- Li4CaCr3O12 [I-42d]: DFT-r2SCAN calculated direct band gap 2.37 eV
- Rb3V5O14 [P31m]: DFT-r2SCAN net magnetization 0.00 μ_B/atom
- La2NiO3F2 [Cccm]: r2SCAN+U net magnetization 0.00 μ_B/atom
- Mn5Si2 [Ibam]: DFT-r2SCAN density ρ 6.08 g/cc, energy relative to competing phases 35 meV per atom, cohesive energy 3.91 eV per atom, electronic density of states at the Fermi level N(EF) 0.52 per eV per atom [expt.: Mn5Si2 (low-temperature, Mn5Si2 type, P41212): density = 6.353 g/cm³]
- ZnSn5(PO4)6 [R3]: DFT-HSE06 calculated direct band gap 5.20 eV, calculated E_gap with SO coupling 5.11 eV
- BaLa2ZnSe5 [P21/c]: r2SCAN+rVV10 cell volume per atom 28.6 A^3/atom
- Sn3VMo3SbO16 [Cmm2]: DFT-r2SCAN incompressibility 211 GPa
- TcAs2 [Im-3m]: r2SCAN+rVV10 incompressibility 162 GPa